Simulation summary

Compound; Symmetry; Case; Functional; Result
rhombohedral TiFeBiSrO6; R3; -; r²SCAN; "density 6.66 g/cm^3; ΔE vs. competing phases 28 meV/atom; cohesive energy 5.49 eV per atom"
Zn2GeO4; R-3; -; HSE06; largest principal value of the lattice thermal conductivity tensor at 300 K (HSE06, phonon BTE) 10.09 W/m·K
monoclinic InRh2As; P21; -; r²SCAN+rVV10; heat of formation -0.43 eV per atom
rhombohedral EuPb2I6; R-3m; -; r²SCAN+rVV10; "shear modulus G 7 GPa; elastic modulus 18 GPa"
Nd3GdAl4O12; Pm; -; r²SCAN; "κ-weighted median phonon MFP (r2SCAN, BTE, 300 K) 20.8 nm; 4ph scattering rate Γ_4ph normalised by the total rate for heat-carrying modes at 300 K (BTE with r2SCAN force constants) 7.6 %"
orthorhombic Al2SiTe; Pna21; (210) slab; r²SCAN; surface energy 0.67 J m⁻²
tetragonal PdTa; P4/nmm; -; Eliashberg theory (on r²SCAN's linear response, with PBEsol's spin-orbit correction); "Sommerfeld coefficient γ (r2SCAN, SOC-corrected where applicable) 2.98 mJ/(mol K²); Tc (anisotropic Eliashberg, r2SCAN, any SOC correction included) 0.0 K; λ 0.31; r2SCAN-based isotropic Migdal–Eliashberg critical temperature corrected for spin-orbit interaction where applicable 0.0 K; product λ⟨ω²⟩ of EPC constant and mean square phonon frequency in r2SCAN, with any SOC correction 75 meV²; logarithmic average phonon frequency ω_log 14.0 meV"
tetragonal AgBa2TeO6; I4/m; -; HSE06; "maximum phonon frequency ω_max at Γ (HSE06, no NAC) 709 cm^-1; band strength A of the most intense infrared absorption with the HSE06 hybrid functional 2831 km/mol per formula unit; summed intensity of all IR-active modes per unit volume with the HSE06 hybrid functional 58.95 km/mol per Å³; fraction of the total IR intensity in the strongest line (HSE06) 33 %"